{"formula": "BaCaAg2Zn2", "sg": "P-3m1", "case": "(11-20) surface, 7.0 Å film", "xc": "HSEsol+SOC", "E_vac − EF [eV]": 3.1}
{"formula": "V5Co", "sg": "No. 65", "case": "(010) surface, t_film = 6.1 Å", "xc": "DFT-LDA", "E_vac − EF [eV]": 4.6}
{"formula": "In2Te", "sg": "No. 63", "case": "(100) surface, t_film = 4.3 Å", "xc": "r2SCAN+SOC", "E_vac − EF [eV]": 4.5}
{"formula": "CaCuAs", "sg": "P-62m", "case": "(10-10) surface, 5.8 Å film", "xc": "DFT-LDA", "remark": "doubtful", "E_vac − EF [eV]": 2.9}
{"formula": "Mn3Fe2Co2", "sg": "No. 160", "case": "(11-20) surface, t_film = 3.6 Å", "xc": "GGA-PBEsol", "remark": "doubtful", "E_vac − EF [eV]": 4.2}
{"formula": "Fe4Al3Si", "sg": "P4/mmm", "case": "(110) surface, 4.0 Å film", "xc": "GGA-PBEsol", "E_vac − EF [eV]": 4.5}
{"formula": "BaGa2Ge2", "sg": "No. 164", "case": "(10-11) surface, t_film = 10.0 Å", "xc": "r²SCAN", "remark": "doubtful", "E_vac − EF [eV]": 3.3}
{"formula": "Ti5Fe4Ga", "sg": "No. 123", "case": "(101) surface, t_film = 5.7 Å", "xc": "r²SCAN", "E_vac − EF [eV]": 3.9}